{"compound": "defect chalcopyrite ZnGa2Te4", "method": "r²SCAN+rVV10", "electron density of states mass [m_e]": 0.40, "effective density of conduction states at 300 K [per cm³]": 6.3e+18, "distance to the next conduction band [eV]": 0.06, "hole mass [m_e]": 0.50, "hole density of states mass [m_e]": 1.3, "effective density of valence states at 300 K [per cm³]": 3.7e+19}
{"compound": "C10H4N4S4", "space_group": "P21/c", "method": "r²SCAN+rVV10", "electron density of states mass [m_e]": 4.9, "effective density of conduction states at 300 K [per cm³]": 2.7e+20, "distance to the next conduction band [eV]": 0.00, "hole mass [m_e]": 1.2, "hole density of states mass [m_e]": 2.5, "effective density of valence states at 300 K [per cm³]": 9.8e+19}
{"compound": "Cs6US6", "space_group": "R-3", "method": "r²SCAN+rVV10", "electron density of states mass [m_e]": 27, "effective density of conduction states at 300 K [per cm³]": 3.5e+21, "distance to the next conduction band [eV]": 0.33, "hole mass [m_e]": 2.7, "hole density of states mass [m_e]": 7.2, "effective density of valence states at 300 K [per cm³]": 4.8e+20}
{"compound": "C13H11Cl2NO4", "space_group": "P-1", "method": "r²SCAN+rVV10", "electron density of states mass [m_e]": 11, "effective density of conduction states at 300 K [per cm³]": 9.1e+20, "distance to the next conduction band [eV]": 0.07, "hole mass [m_e]": 18, "hole density of states mass [m_e]": 11, "effective density of valence states at 300 K [per cm³]": 8.8e+20}
{"compound": "Ca2ZnN2", "space_group": "C2/m", "method": "r2SCAN meta-GGA", "electron density of states mass [m_e]": 0.30, "effective density of conduction states at 300 K [per cm³]": 4.2e+18, "distance to the next conduction band [eV]": 1.93, "hole mass [m_e]": 1.4, "hole density of states mass [m_e]": 2.4, "effective density of valence states at 300 K [per cm³]": 9.5e+19}
{"compound": "Li5NAt2", "space_group": "Immm", "method": "r2SCAN meta-GGA", "electron density of states mass [m_e]": 0.26, "effective density of conduction states at 300 K [per cm³]": 3.4e+18, "distance to the next conduction band [eV]": 2.29, "hole mass [m_e]": 4.5, "hole density of states mass [m_e]": 7.6, "effective density of valence states at 300 K [per cm³]": 5.3e+20}
{"compound": "Rb3Tl3MnCl8", "space_group": "R-3m", "method": "r²SCAN+U+rVV10", "electron density of states mass [m_e]": 2.2, "effective density of conduction states at 300 K [per cm³]": 8e+19, "distance to the next conduction band of its spin [eV]": 0.20, "distance to the conduction bottom of the other spin [eV]": 0.03, "hole mass [m_e]": 12, "hole density of states mass [m_e]": 9.4}
{"compound": "Ga2Ge2O7", "space_group": "C2/m", "method": "r2SCAN meta-GGA", "electron density of states mass [m_e]": 0.29, "effective density of conduction states at 300 K [per cm³]": 3.8e+18, "distance to the next conduction band [eV]": 3.89, "hole mass [m_e]": 2.5, "hole density of states mass [m_e]": 4.4, "effective density of valence states at 300 K [per cm³]": 2.3e+20}
{"compound": "Rb3Sr2PaS6", "space_group": "C2/m", "method": "r²SCAN+rVV10", "electron density of states mass [m_e]": 21, "effective density of conduction states at 300 K [per cm³]": 2.5e+21, "distance to the next conduction band [eV]": 0.17, "hole mass [m_e]": 3.0, "hole density of states mass [m_e]": 6.9, "effective density of valence states at 300 K [per cm³]": 4.6e+20}
{"compound": "SrY2S4", "space_group": "I-42d", "method": "r2SCAN meta-GGA", "electron density of states mass [m_e]": 1.2, "effective density of conduction states at 300 K [per cm³]": 3.1e+19, "distance to the next conduction band [eV]": 0.01, "hole mass [m_e]": 1.2, "hole density of states mass [m_e]": 3.5, "effective density of valence states at 300 K [per cm³]": 1.6e+20}
{"compound": "Tl3AgMg2F9", "space_group": "C2/m", "method": "r2SCAN meta-GGA", "electron density of states mass [m_e]": 9.0, "effective density of conduction states at 300 K [per cm³]": 6.7e+20, "distance to the next conduction band of its spin [eV]": 3.92, "hole mass [m_e]": 2.0, "hole density of states mass [m_e]": 3.7, "effective density of valence states at 300 K [per cm³]": 1.8e+20}
{"compound": "Hg3(PO4)Cl", "space_group": "P2_13", "method": "r2SCAN meta-GGA", "electron density of states mass [m_e]": 4.5, "effective density of conduction states at 300 K [per cm³]": 2.4e+20, "distance to the next conduction band [eV]": 0.00, "hole mass [m_e]": 5.7, "hole density of states mass [m_e]": 10, "effective density of valence states at 300 K [per cm³]": 8e+20}
{"compound": "CeFe2F8", "space_group": "Cm", "method": "r²SCAN+U", "electron density of states mass [m_e]": 32, "effective density of conduction states at 300 K [per cm³]": 4.5e+21, "distance to the next conduction band of its spin [eV]": 0.00, "distance to the conduction bottom of the other spin [eV]": 2.43, "hole density of states mass [m_e]": 30, "effective density of valence states at 300 K [per cm³]": 4.1e+21}
{"compound": "(NH4)2FeF5·H2O", "space_group": "Pbcn", "method": "r²SCAN+U+rVV10", "electron density of states mass [m_e]": 37, "effective density of conduction states at 300 K [per cm³]": 5.6e+21, "distance to the next conduction band of its spin [eV]": 0.00, "hole mass [m_e]": 17, "hole density of states mass [m_e]": 17, "effective density of valence states at 300 K [per cm³]": 1.7e+21}
{"compound": "SmTbCF2", "space_group": "P3m1", "method": "r2SCAN meta-GGA", "electron density of states mass [m_e]": 1.4, "effective density of conduction states at 300 K [per cm³]": 4e+19, "distance to the next conduction band [eV]": 3.01, "hole mass [m_e]": 2.5, "hole density of states mass [m_e]": 9.0, "effective density of valence states at 300 K [per cm³]": 6.8e+20}
{"compound": "CeThO4", "space_group": "P4/mmm", "method": "r2SCAN meta-GGA", "electron density of states mass [m_e]": 6.0, "effective density of conduction states at 300 K [per cm³]": 3.6e+20, "distance to the next conduction band [eV]": 0.03, "hole mass [m_e]": 1.2, "hole density of states mass [m_e]": 3.2, "effective density of valence states at 300 K [per cm³]": 1.4e+20}
{"compound": "KLiFeCl4", "space_group": "P2_1", "method": "r²SCAN+U+rVV10", "electron density of states mass [m_e]": 6.0, "effective density of conduction states at 300 K [per cm³]": 3.6e+20, "distance to the next conduction band of its spin [eV]": 0.06, "hole mass [m_e]": 25, "hole density of states mass [m_e]": 13, "effective density of valence states at 300 K [per cm³]": 1.1e+21}
{"compound": "Cs4MgCl6", "space_group": "R-3c", "method": "r²SCAN+rVV10", "electron density of states mass [m_e]": 0.47, "effective density of conduction states at 300 K [per cm³]": 8.1e+18, "distance to the next conduction band [eV]": 0.53, "hole mass [m_e]": 18, "hole density of states mass [m_e]": 22, "effective density of valence states at 300 K [per cm³]": 2.6e+21}
{"compound": "Ba3SrMg4F16", "space_group": "Cm", "method": "r2SCAN meta-GGA", "electron density of states mass [m_e]": 0.56, "effective density of conduction states at 300 K [per cm³]": 1e+19, "distance to the next conduction band [eV]": 1.13, "hole mass [m_e]": 9.1, "hole density of states mass [m_e]": 11, "effective density of valence states at 300 K [per cm³]": 9.1e+20}
{"compound": "C14H14BrN", "space_group": "P-1", "method": "r²SCAN+rVV10", "electron density of states mass [m_e]": 3.3, "effective density of conduction states at 300 K [per cm³]": 1.5e+20, "distance to the next conduction band [eV]": 0.30, "hole mass [m_e]": 3.9, "hole density of states mass [m_e]": 7.9, "effective density of valence states at 300 K [per cm³]": 5.6e+20}
{"compound": "SrYCuTe2S", "space_group": "Cmcm", "method": "r²SCAN+rVV10", "electron density of states mass [m_e]": 0.50, "effective density of conduction states at 300 K [per cm³]": 8.8e+18, "distance to the next conduction band [eV]": 0.54, "hole mass [m_e]": 0.54, "hole density of states mass [m_e]": 0.81, "effective density of valence states at 300 K [per cm³]": 1.8e+19}
{"compound": "FeGeF6", "space_group": "P-1", "method": "r²SCAN+U", "electron density of states mass [m_e]": 0.61, "effective density of conduction states at 300 K [per cm³]": 1.2e+19, "distance to the next conduction band of its spin [eV]": 0.44, "hole density of states mass [m_e]": 29, "effective density of valence states at 300 K [per cm³]": 3.9e+21, "distance to the next valence band of its spin [eV]": 2.00}
{"compound": "C12H12BrNO5", "space_group": "P2_1", "method": "r²SCAN+rVV10", "electron density of states mass [m_e]": 10, "effective density of conduction states at 300 K [per cm³]": 7.9e+20, "distance to the next conduction band [eV]": 0.00, "hole mass [m_e]": 9.1, "hole density of states mass [m_e]": 10, "effective density of valence states at 300 K [per cm³]": 8.3e+20}
{"compound": "C36H38N4O2", "space_group": "C2", "method": "r²SCAN+rVV10", "electron density of states mass [m_e]": 3.7, "effective density of conduction states at 300 K [per cm³]": 1.8e+20, "distance to the next conduction band [eV]": 0.01, "hole mass [m_e]": 27, "hole density of states mass [m_e]": 12, "effective density of valence states at 300 K [per cm³]": 1e+21}
{"compound": "TmVO3", "space_group": "Pnma", "method": "r²SCAN+U", "electron density of states mass [m_e]": 12, "effective density of conduction states at 300 K [per cm³]": 1.1e+21, "distance to the next conduction band of its spin [eV]": 0.00, "hole mass [m_e]": 5.9, "hole density of states mass [m_e]": 13, "effective density of valence states at 300 K [per cm³]": 1.2e+21}
{"compound": "inverse perovskite Ca3SnO", "method": "r2SCAN meta-GGA", "electron density of states mass [m_e]": 0.21, "effective density of conduction states at 300 K [per cm³]": 2.4e+18, "distance to the next conduction band [eV]": 0.00, "hole mass [m_e]": 0.11, "hole density of states mass [m_e]": 0.29, "effective density of valence states at 300 K [per cm³]": 4e+18}
{"compound": "SrPuN2", "space_group": "P6_3/mmc", "method": "r2SCAN meta-GGA", "electron density of states mass [m_e]": 2.4, "effective density of conduction states at 300 K [per cm³]": 9e+19, "distance to the next conduction band of its spin [eV]": 0.05, "distance to the conduction bottom of the other spin [eV]": 0.49, "hole mass [m_e]": 1.3, "hole density of states mass [m_e]": 1.9}
{"compound": "In3NpCl7", "space_group": "Cm", "method": "r²SCAN+rVV10", "electron density of states mass [m_e]": 11, "effective density of conduction states at 300 K [per cm³]": 8.6e+20, "distance to the next conduction band of its spin [eV]": 0.00, "distance to the conduction bottom of the other spin [eV]": 0.77, "hole mass [m_e]": 1.1, "hole density of states mass [m_e]": 1.4}
{"compound": "BaY2Te4", "space_group": "Cmcm", "method": "r²SCAN+rVV10", "electron density of states mass [m_e]": 0.51, "effective density of conduction states at 300 K [per cm³]": 9e+18, "distance to the next conduction band [eV]": 0.13, "hole mass [m_e]": 0.69, "hole density of states mass [m_e]": 0.82, "effective density of valence states at 300 K [per cm³]": 1.9e+19}
{"compound": "TlSrTeBr", "space_group": "R3m", "method": "r²SCAN+rVV10", "electron density of states mass [m_e]": 0.31, "effective density of conduction states at 300 K [per cm³]": 4.3e+18, "distance to the next conduction band [eV]": 1.42, "hole mass [m_e]": 0.74, "hole density of states mass [m_e]": 0.89, "effective density of valence states at 300 K [per cm³]": 2.1e+19}
{"compound": "Sr3CaO4", "space_group": "Pm-3m", "method": "r2SCAN meta-GGA", "electron density of states mass [m_e]": 1.3, "effective density of conduction states at 300 K [per cm³]": 3.5e+19, "distance to the next conduction band [eV]": 0.00, "hole mass [m_e]": 1.4, "hole density of states mass [m_e]": 4.6, "effective density of valence states at 300 K [per cm³]": 2.5e+20}
{"compound": "Ba2CaPuO6", "space_group": "C2/m", "method": "r2SCAN meta-GGA", "electron density of states mass [m_e]": 18, "effective density of conduction states at 300 K [per cm³]": 2e+21, "distance to the next conduction band of its spin [eV]": 0.00, "hole mass [m_e]": 5.7, "hole density of states mass [m_e]": 5.9, "effective density of valence states at 300 K [per cm³]": 3.6e+20}